With rev-vdW-DF2, we obtain for the decomposition of adsorbed MoOCl4 to adsorbed MoOCl3 and adsorbed Cl on the silicon-terminated (10-11) face of hexagonal MoSi2 (remark: it probably has a faster way to split) a d(Mo–Cl) at the transition state for the bond being cleaved of 3.38 Å, a magnitude of the imaginary vibrational wavenumber at the saddle point, slab kept rigid of 19 cm-1, a net charge on the adsorbate at the saddle point (Bader partitioning) of -2.42 e and an E_ZPE(TS) − E_ZPE(IS) of -0.01 eV.